compound  symmetry  system  functional  result
Sc2PBi  P63/mmc  -  DFT-HSE06  cell volume per atom 22.5 Å^3/atom
Pb2Sn2SeTe3  C2/m  -  DFT-PBEsol  cell volume per atom 30.9 Å^3/atom
beta-CrPO4  Cmcm  spins alternating (001) planes  mBJ  magnetic moment 0.00 Bohr magnetons per atom
GeSn4S7Se3  P3m1  -  GW (G0W0@HSE06)  calculated lowest direct band-gap energy E_dir 1.627 eV
CaPbTe2  P4/mmm  -  DFT-HSE06  calculated lowest direct band-gap energy E_dir 1.359 eV
MgPtNiIn  F-43m  uniaxial strain ε = +2% along [111]  optB88-vdW  cell volume per atom 16.4 Å^3/atom
Mg2Pb3GeSn2S8  C2/m  -  PET-MAD-S 1.6 (machine-learned potential)  cell volume per atom 23.3 Å^3/atom
Ru3PtNi2  P3m1  -  DFT-HSE06  mean density of states in a window of roughly ±0.2 eV centred on EF 0.474 states/eV per atom; spin polarization P close to the Fermi level -9.88 %; largest single-site spin moment (m_max) 1.313 μB
KZn2F5  Immm  -  DFT-PBEsol  cell volume per atom 11.9 Å^3/atom
FeNi2Co2Pt4  Cm  -  DFT-r2SCAN  magnetic moment 1.13 Bohr magnetons per atom
In4AlAsSb4  R3m  -  DFT-PBEsol  E_f -0.08 eV atom⁻¹
NaAs4N3O6  P6/mmm  -  rev-vdW-DF2  electron effective mass m* 0.40 m_e
HgZn3SeTe3  Amm2  -  DFT-HSE06  calculated lowest direct band-gap energy E_dir 0.916 eV
ordered ZnS0.5Se0.5  Cm  -  GW (G0W0@PBE)  calculated lowest direct band-gap energy E_dir 2.826 eV
TaW8  I4/mmm  -  EAM (force field)  incompressibility 293 GPa
Sr5Bi2OS  P4/mmm  -  DFT-r2SCAN  orientationally averaged effective hole mass (harmonic average) 0.229 m_e; Hill shear modulus 28.88 GPa; E_VRH 70.59 GPa; single-crystal elastic constant C11 85.69 GPa; single-crystal elastic constant C12 18.30 GPa